First-principles data

Ba3Cd2As4 (C2/m), under uniaxial strain of -2.4% in the [010] direction; DFT-PBE; ΔE vs. the undeformed cell 3.323 meV atom⁻¹; uniaxial tensile stress (negative in compression) -1.405 GPa
BaSrZrSnO6 (F-43m), -0.8% isotropic strain within the (001) plane; HSE06@PBE; calculated E_g^dir 6.296 eV
Zn2In2O5 (P63/mmc), +2% biaxial strain in the (0001) plane; PBEsol+D3; ΔE vs. the undeformed cell 8.811 meV atom⁻¹; mean in-plane stress σ_∥ (positive = tensile) 5.325 GPa
Li2AgCd (F-43m); DFT-r2SCAN; mean atomic volume 17 A^3/atom